| Crystal | Symmetry | Case | Functional | Small-strain shear modulus [GPa] |
|---|---|---|---|---|
| TiSi$_2$ | Fddd, #70 | structure type C54, axis convention c > a > b, shear plane (001), shear direction [110], other σ$_{ij}$ = 0 | r2SCAN meta-GGA | 86 |
| CoSi2 | Fm-3m | fluorite-type structure, in shear on (111) along [-1-12], other stresses relaxed | r2SCAN meta-GGA | 62 |